Computed values

When the etch step (*O)2SiF2 + H2O(g) → (*O)SiF2(OH) + *OH (H2O breaking the Si-O back bond; once the site has reacted with 1 HF) on α-cristobalite SiO₂(101) with a surface fluorine density of 4.9 nm⁻² (cell area 1.63 nm²) is calculated with r2SCAN+rVV10, the length of the newly formed Si–O bond in the product is 1.63 angstrom and the length of the newly formed O–H bond in the product is 0.96 angstrom. We ran r2SCAN+rVV10 on the etch step (*Si)2(*SiH)Si(OH) + H2O(g) + NH3(g) → (*Si)2Si(OH)2 + *SiH2 + NH3(g) (H2O breaking the Si-Si dimer bond, with NH3 as the proton's relay) on silicon (100)-(2×1) with a single hydrogen on each dimer atom (1.18 nm² supercell) and found that its length of the newly formed Si-O bond in the product is 1.65 angstrom and its length of the newly formed Si-H bond in the product is 1.48 angstrom. When the reaction O-H* + SiPh(OMe)3 → O-SiPh(OMe)2* + MeOH (SiPh(OMe)3 = trimethoxy(phenyl)silane) on amorphous Al2O3 with 7.2 OH per nm² (2.22 nm² cell) is calculated with r2SCAN+rVV10 (remark: one patch of a glass that a learned potential made; the slab has a lower form), the length of the new Si-O bond in the product is 1.63 angstrom. When the reaction O-H* + SiMe3(NMe2) → O-SiMe3* + HNMe2 (first ligand exchange) on hydroxylated HfO₂ (monoclinic) (-111), 2.3 terminal + 2.3 bridging OH/nm^2 (1.31 nm² supercell) is calculated with r2SCAN+rVV10 (remark: other bonds change too), the Si-O bond length of the newly formed bond in the product is 1.66 angstrom. We ran r2SCAN+rVV10 on the reaction O-H* + SiMe3(NMe2) → O-SiMe3* + HNMe2 (SiMe3(NMe2) = (dimethylamino)trimethylsilane) on amorphous InGaZnO₄ with 6.9 OH/nm² (surface cell area 1.16 nm²) (remark: one patch of a glass that a learned potential made; the slab has a lower form) and found that its length of the new Si-O bond in the product is 1.67 angstrom. We ran r2SCAN+rVV10 on the reaction SiMe3(NMe2) → SiMe3* + NMe2* (dissociative adsorption) on bare Cu₂O(111) surface (1.24 nm² supercell) (remark: the reference surface relaxed to a lower form) and found that its Si-O bond length of the newly formed bond in the product is 1.71 angstrom and its N-Cu bond length of the newly formed bond in the product is 1.82 angstrom. When the etch step (*Ge)(*GeH)(*Si)SiH + H2O(g) → (*Ge)(*GeH)SiH(OH) + *SiH (H2O breaking the Si-Si back bond) on Si0.5Ge0.5(100)-(2×1), with one H on each dimer atom (at the Si that starts bonded to H at 1.49, Si at 2.36, Ge at 2.40 and Ge at 2.45 Å, whose 2.36 Å bond breaks, 1.22 nm² cell) is calculated with r2SCAN+rVV10 (remark: one random arrangement of the alloy), the length of the newly formed Si–O bond in the product is 1.66 angstrom and the length of the newly formed Si–H bond in the product is 1.49 angstrom.